Simulation summary

According to optB86b-vdW, the Pb_{Sn}× defect (next to 6 S) in monoclinic Pb₃SnS₃Se (Cm) (48-atom simulation cell, with respect to the elemental phases) (remark: doubtful: it includes the strain energy of another functional's geometry) has an E_f of -0.2 eV.
According to PBEsol+SOC, Ga substituting for Sn (next to 2 Au, 3 Cu and 6 U) in U2CuAuSn2 (P-6m2) (25% Ga) has a near-Fermi-level density of states (DOS, window half-width ≈ 0.4 eV) of 1.563 states/eV per atom, a net magnetic moment of the simulation cell (spin only) of 8.654 Bohr magnetons, a maximum atom-resolved spin moment of 1.996 Bohr magnetons and a maximum on-site orbital magnetic moment (absolute value) of 1.070 Bohr magnetons.
According to PET-MAD-S 1.6+D3(BJ) (machine-learned potential), ilmenite-type ZnTiO₃ (R3̄) has a volume of 10 Å3/atom.
At the DFT-r2SCAN level, the (110) surface of Tl5Br4I (I4/mmm) (6.6 Å film) shows a conduction band minimum below the vacuum level of 2.3 eV.
At the WC level, the (101̄0) hexagonal Au₅Cu surface (P6̄2m) (12.7 Å slab) shows a near-Fermi-level density of states (DOS, window half-width ≈ 0.2 eV) of 0.274 states/eV per atom.
According to rev-vdW-DF2, Nb6Mo5Ru (Immm) has a near-Fermi-level density of states (DOS, window half-width ≈ 0.4 eV) of 0.609 states/eV per atom.
According to OFR2, triclinic SrBaCdPbTe₄ (P1̄) (remark: doubtful: it includes the strain energy of another functional's geometry) has an E_f of -1.1 eV per atom.
According to DFT-PBEsol, a film with its surfaces parallel to the (010) planes of NbPd₂ (approximately 10 Å thick, with Ag on the outermost Pd sites) has a work function φ of 4.4 eV.
According to MACE-MPA-0+D3(BJ) (machine-learned potential), monoclinic Ba₅Bi₂O₂ (C2/m) has an E_f of -1.7 eV per atom.
At the SCAN+rVV10 level, the (001) monoclinic NbPt₂Pd₆ surface (C2/m) (17.7 Å slab) shows a near-Fermi-level density of states (DOS, window half-width ≈ 0.2 eV) of 0.879 states/eV per atom.
According to DFT-HSE06, the La_{Pd}× defect in monoclinic La₂Pd₆BSn (C2/m) (30-atom simulation cell, with respect to the elemental phases) (remark: doubtful: it includes the strain energy of another functional's geometry) has an E_f of 0.5 eV.
According to DFT-r2SCAN, a vanadium-for-Nb substitution (8-fold site) in tetragonal Nb₄Mo₃Cr (P4/mmm) (sublattice concentration 1/16) has a substitutional energy of 0.2 eV.